First-principles data

We ran DFT-PBEsol on Al2C3N6 in R-3c and found that its lowest q = 0 optical phonon frequency ν_opt (minus sign if imaginary) is 82.19 cm⁻¹, its direction-averaged optical dielectric constant is 3.855, its polarization-averaged long-wavelength refractive index is 1.963 and its Δn (n_e − n_o) is 0.606.